Q: What does harmonic transition-state theory on optB88-vdW//rev-vdW-DF2 give for the reaction SiH(CH3)3* → SiH(CH3)2* + CH3* on Ru(0001) precovered with 11.8 Si per nm² (1.02 nm² cell) (remark: the same calculation in rev-vdW-DF2 missed its lab check on clean surfaces' barriers; the surface itself rearranges; the layer rearranges into a lower form than its reference; the barrier may be too high, as the path starts above the reactants' lowest state; counts from the reactant's rearranged layer; the top may be too high, as its layer is in a higher form than the reactant's; may be too fast, as any rise to the separated fragments isn't counted)?
A: The log₁₀ of the forward rate constant k$_f$ (s⁻¹) at 200 °C is -4.4, the log₁₀ of the forward rate constant k$_f$ (s⁻¹) at 300 °C is -1.7 and the log₁₀ of the forward rate constant k$_f$ (s⁻¹) at 400 °C is 0.3.

Task: estimate the harmonic transition-state theory on r2SCAN+rVV10//rev-vdW-DF2 result for Mo(PF)F$_2$* → Mo(PF)F* + F* on Mo(110) (remark: the same calculation in rev-vdW-DF2 missed its lab check on barriers).
Answer: log₁₀ of the forward rate constant k$_f$ (s⁻¹) at 200 °C 10.4, log₁₀ of the forward rate constant k$_f$ (s⁻¹) at 300 °C 10.7, log₁₀ of the forward rate constant k$_f$ (s⁻¹) at 400 °C 10.8 and log10(k$_{rev}$/s⁻¹) at 300 °C, per site at unit coverages 8.1

Q: What does harmonic transition-state theory on optB88-vdW//rev-vdW-DF2 give for the BCl(a) → B(a) + Cl(a) dissociation step on the Rh(211) facet (remark: the same calculation in rev-vdW-DF2 missed its lab check on barriers)?
A: The log₁₀ of the forward rate constant k$_f$ (s⁻¹) at 200 °C is 9.1, the log₁₀ of the forward rate constant k$_f$ (s⁻¹) at 300 °C is 9.7, the log₁₀ of the forward rate constant k$_f$ (s⁻¹) at 400 °C is 10.1 and the log10(k$_{rev}$/s⁻¹) at 300 °C, per site at unit coverages is 5.2.

Q: What does harmonic transition-state theory on RPBE//rev-vdW-DF2 give for CH$_3$CH$_2$CH$_2$* → CH$_3$CHCH$_2$* + H* on Ir(211)?
A: The log₁₀ of the forward rate constant k$_f$ (s⁻¹) at 200 °C is 10.2, the log₁₀ of the forward rate constant k$_f$ (s⁻¹) at 300 °C is 10.6, the log₁₀ of the forward rate constant k$_f$ (s⁻¹) at 400 °C is 10.9 and the log10(k$_{rev}$/s⁻¹) at 300 °C, per site at unit coverages is 4.8.